Ca6CuZn5 in Cmmm by r2SCAN meta-GGA -> unscreened free-carrier plasma energy ħω_p 5.07 eV, lowest principal unscreened plasma frequency 4.66 eV, lowest plasmon frequency 9.67 eV, LSPR quality factor −ε′/ε″ (λ = 633 nm) 0.59, solar absorptivity of the opaque material 29 %, visible light transmission (VLT) through a 10 nm film 46 %
MoRh₂Pt₂ in C2/m by r2SCAN meta-GGA -> unscreened free-carrier plasma energy ħω_p 4.93 eV, lowest principal unscreened plasma frequency 4.52 eV, LSPR quality factor −ε′/ε″ (λ = 633 nm) 0.32, solar absorptivity of the opaque material 27 %, visible light transmission (VLT) through a 10 nm film 8 %, energy width ΔE of the hyperbolic window 0.00 eV
LaYbSn in I4/mmm by r2SCAN meta-GGA -> unscreened free-carrier plasma energy ħω_p 1.20 eV, lowest principal unscreened plasma frequency 1.14 eV, lowest plasmon frequency 12.13 eV, solar absorptivity of the opaque material 51 %, visible light transmission (VLT) through a 10 nm film 31 %, energy width ΔE of the hyperbolic window 0.00 eV
Ti₄RhIr₃ in I4/mmm by r2SCAN meta-GGA -> unscreened free-carrier plasma energy ħω_p 5.30 eV, lowest principal unscreened plasma frequency 4.74 eV, lowest plasmon frequency 13.23 eV, solar absorptivity of the opaque material 42 %, visible light transmission (VLT) through a 10 nm film 15 %, energy width ΔE of the hyperbolic window 0.00 eV
Ba₂MgZn₅ in P1 by r2SCAN meta-GGA -> unscreened free-carrier plasma energy ħω_p 3.28 eV, lowest principal unscreened plasma frequency 2.58 eV, lowest plasmon frequency 9.71 eV, LSPR quality factor −ε′/ε″ (λ = 633 nm) 0.41, solar absorptivity of the opaque material 37 %, visible light transmission (VLT) through a 10 nm film 28 %
ScNi₃B₂ in Imma by r2SCAN meta-GGA -> unscreened free-carrier plasma energy ħω_p 3.51 eV, lowest principal unscreened plasma frequency 2.87 eV, lowest plasmon frequency 18.33 eV, LSPR quality factor −ε′/ε″ (λ = 633 nm) 0.21, solar absorptivity of the opaque material 46 %, visible light transmission (VLT) through a 10 nm film 32 %
Y2Ir3Al9 in Cmcm by r2SCAN meta-GGA -> unscreened free-carrier plasma energy ħω_p 3.39 eV, lowest principal unscreened plasma frequency 2.38 eV, lowest plasmon frequency 17.77 eV, solar absorptivity of the opaque material 53 %, visible light transmission (VLT) through a 10 nm film 23 %, energy width ΔE of the hyperbolic window 0.00 eV
La6N5F in C2/m by r2SCAN meta-GGA -> unscreened free-carrier plasma energy ħω_p 3.98 eV, lowest principal unscreened plasma frequency 3.90 eV, lowest plasmon frequency 1.65 eV, width Δ(ħω) of the transparency band above the plasmon 0.50 eV, solar absorptivity of the opaque material 58 %, visible light transmission (VLT) through a 10 nm film 83 %
La₆BiSe₅ in C2/m by r2SCAN+rVV10 -> unscreened free-carrier plasma energy ħω_p 3.51 eV, lowest principal unscreened plasma frequency 3.30 eV, lowest plasmon frequency 11.27 eV, solar absorptivity of the opaque material 53 %, visible light transmission (VLT) through a 10 nm film 64 %, energy width ΔE of the hyperbolic window 0.00 eV
Ti2Ru5AlB2 in P4/mbm by r2SCAN meta-GGA -> unscreened free-carrier plasma energy ħω_p 3.64 eV, lowest principal unscreened plasma frequency 2.50 eV, lowest plasmon frequency 23.95 eV, solar absorptivity of the opaque material 45 %, visible light transmission (VLT) through a 10 nm film 17 %, energy width ΔE of the hyperbolic window 0.00 eV
Zr₆RuSb₂ in P6̄2m by r2SCAN meta-GGA -> unscreened free-carrier plasma energy ħω_p 3.01 eV, lowest principal unscreened plasma frequency 2.01 eV, lowest plasmon frequency 17.19 eV, solar absorptivity of the opaque material 44 %, visible light transmission (VLT) through a 10 nm film 24 %, energy width ΔE of the hyperbolic window 0.00 eV
Y₃Ni₄Zn₄ in Immm by r2SCAN meta-GGA -> unscreened free-carrier plasma energy ħω_p 3.55 eV, lowest principal unscreened plasma frequency 2.78 eV, lowest plasmon frequency 13.63 eV, LSPR quality factor −ε′/ε″ (λ = 633 nm) 0.41, solar absorptivity of the opaque material 33 %, visible light transmission (VLT) through a 10 nm film 22 %